Mg4Ta2O9(0001) [P-3c1]/Al5C3N(0001) [P6_3/mmc] stack / r2SCAN+rVV10 / work of separation: 0.92 J m-2 / shortest nearest-neighbour distance across the interface: 2.06 Å / interface dipole potential: -1.20 eV
LaMg(111) [Pm-3m]/Zr(0001) [P6_3/mmc] stack / r2SCAN+rVV10 / work of separation: 2.30 J m-2 / shortest nearest-neighbour distance across the interface: 3.12 Å / Φ(LaMg) − Φ(Zr): -1.90 eV
Zr2InN(0001) [P6_3/mmc]/Bi2TeO5(100) [Aem2] stack / r2SCAN+rVV10 (remark: this method failed a lab check: work of separation) / work of separation: 4.02 J m-2
Ti2AlC(0001) [P6_3/mmc]/Hf(0001) [P6_3/mmc] stack / r2SCAN+rVV10 / work of separation: 4.14 J m-2 / shortest nearest-neighbour distance across the interface: 2.81 Å / Φ(Ti2AlC) − Φ(Hf): 0.19 eV